Simulation summary

Q: What does mBJ give for Pb2Zn2GeO8 in C2/m?
A: The electron band mass is 0.34 mₑ.